* NiPd2Sn6 [P21/c]: DFT-r2SCAN Ni–Sn nearest-neighbor distance 2.55 Å, Pd–Sn nearest-neighbor distance 2.67 Å
* NbFe$_3$Al$_2$ [C2/m]: DFT-r2SCAN C44 39.6 GPa, C55 83.8 GPa, C66 92.0 GPa, C15 -6.7 GPa, C25 29.8 GPa, C35 -4.3 GPa